Simulation summary

Zr$_{4}$Rh$_{4}$In$_{3}$Ga [Imm2] by DFT-LDA (remark: doubtful: it includes the strain energy of another functional's geometry) -> formation energy referenced to the P$\bar{6}$m2 phases of ZrRhGa and ZrRhIn 9.510 meV per atom
Nb3In [Pm-3n], Pd substituting for In, 1 in 8 by r²SCAN -> length of lattice vector a 5.290 angstrom, average distance from the dopant site to its 12 nearest neighbors 2.922 angstrom, relative change in volume per atom -0.927 %
MgCuIn4 [I4/mcm], neutral Cu vacancy, 24-atom cell by rev-vdW-DF2 -> average DOS within approximately ±0.4 eV of the Fermi level 0.359 states/eV per atom
Cs$_{4}$Co$_{2}$Se$_{3}$SF$_{2}$ [Cm] by HSE -> volume 23.9 Å³ per atom
Ca$_{2}$PtAu [Fm$\bar{3}$m], Au$_{\mathrm{Pt}}^{0}$ center, 32-atom supercell by r²SCAN -> mean radial displacement of the defect's first coordination shell (positive outward) 0.049 angstrom, largest displacement of a host atom 0.049 angstrom
(11$\bar{2}$0) CdZn$_{4}$SeTe$_{4}$ surface [R3m], 8.6 Å thin film by r²SCAN -> surface energy σ 0.25 J/m2
ZnN6 [P1], P substituting for N (site 5 of 8), 1 in 24 by PET-OMat-S (machine-learned potential) -> substitutional energy 0.78 eV
TiMo$_{3}$ [Fm$\bar{3}$m], Sc$_{\mathrm{Ti}}$ center, 1 of 8 replaced by HISS -> average DOS within approximately ±0.4 eV of the Fermi level 0.718 states/eV per atom
HgRhF$_{6}$ [R$\bar{3}$], Va$_{\mathrm{Hg}}^{0}$ center, 32-atom supercell by DFT-LDA -> theoretical max. energy gap near E$_{F}$ 1.261 eV, theoretical energy gap between occupied and unoccupied states 0.000 eV
Zr$_{4}$GeC$_{2}$As, (11$\bar{2}$0) slab, around 8 angstroms thick, outermost zirconium swapped out for titanium by HSE -> average DOS within approximately ±0.2 eV of the Fermi level 0.242 states/eV per atom, spin polarisation near the Fermi level 13.35 %, largest local magnetic moment (spin contribution) 0.366 Bohr magnetons
(11$\bar{2}$0) KCuSe surface [P6$_{3}$/mmc], 6.2 Å thin film by HSE12s -> theoretical band-gap energy 2.69 eV
Pd2CuAl3 [P-3m1], neutral Al vacancy (14-fold site), 36-atom cell, from the pure elements by N12 (remark: doubtful: it includes the strain energy of another functional's geometry) -> energy of formation 1.64 eV
pentavanadium octasulfide (V$_{5}$S$_{8}$) [C2/m], Mo$_{\mathrm{V}}$ center (site 2 of 3), 1 of 10 replaced by GGA-PBEsol -> average DOS within approximately ±0.4 eV of the Fermi level 0.631 states/eV per atom, spin polarisation near the Fermi level 19.57 %, total magnetic moment per cell 3.558 Bohr magnetons, largest local magnetic moment (spin contribution) 1.396 Bohr magnetons
Cs$_{4}$CrSeS$_{3}$ [Cm] by r²SCAN (remark: doubtful) -> reciprocal of the direction-averaged inverse hole effective mass 2.342 m0
ZrNiIr [Imma] by r²SCAN -> mean interatomic distance between iridium and its 6 nearest neighbouring atoms 2.568 angstrom
TiAl$_{3}$Cu$_{12}$ [Fmm2] by PET-MAD-S 1.6 (machine-learned potential) -> ΔE$_{f}$ -0.16 eV atom⁻¹